With HSE06, we obtain for the Mg_Hf–Y_Hf center in monoclinic hafnium(IV) oxide (charge 0, spin 1/2, about C1 symmetry, nucleus: O with 1 O at 1.32 Å, 1 Hf at 2.26 Å and 1 Y at 2.39 Å, 1.32 Å from the atom with the most spin) a smallest-magnitude principal value of the ¹⁷O hyperfine tensor of 30.8 MHz, an intermediate-magnitude principal value of the ¹⁷O hyperfine tensor of 33.6 MHz, a largest-magnitude principal value of the ¹⁷O hyperfine tensor of -189 MHz and a core contribution to the ¹⁷O Fermi contact term of 60.5 MHz.

With HSE06, we obtain for the Nb_Zr defect in m-zirconium(IV) oxide (charge -1, spin 1, about C1 symmetry, nucleus: O with 3 Zr at 2.15 to 2.22 Å and 1 Nb at 2.28 Å, 2.28 Å from the atom with the most spin) a smallest-magnitude principal value of the ¹⁷O hyperfine tensor of 0.22 MHz, an intermediate-magnitude principal value of the ¹⁷O hyperfine tensor of -1.80 MHz, a largest-magnitude principal value of the ¹⁷O hyperfine tensor of 3.59 MHz and a core contribution to the ¹⁷O Fermi contact term of 0.79 MHz.